Simulation summary

Ge3C (P3m1) by vdW-DF-C09 → density of states within about 0.2 eV of the Fermi level 0.187 states/eV per atom, mean Fermi velocity 4.363 10⁵ m/s, shear modulus (Hill average) 47.96 GPa, Young's modulus (Hill average) 121.2 GPa, elastic constant C11 135.6 GPa, elastic constant C12 59.02 GPa